According to LDA on r2SCAN+rVV10 geometries, a substrate-free HfO₂ film 6 cation layers thick, cut parallel to the (101) plane of the tetragonal P42/nmc crystal (indexed on a 3.6 × 3.6 × 5.2 Å cell, bare, doped with 2 Sm for Hf and 1 O vacancy per 45 Å² cell, dopants in the outermost cation layer) (remark: the same calculation in r2SCAN+rVV10 missed its lab check; the doped film is only metastable; the doped film is only metastable with the dopants in the middle) has a segregation energy from the film's middle (negative if favorable) of -0.824 eV per Sm.